Simulation summary

## Ce2Fe17H3 (R-3m)
r2SCAN + spin-orbit coupling results
magnetocrystalline anisotropy energy per unit volume: -1.15 MJ/m³
E_MCA: -0.10 meV per magnetic atom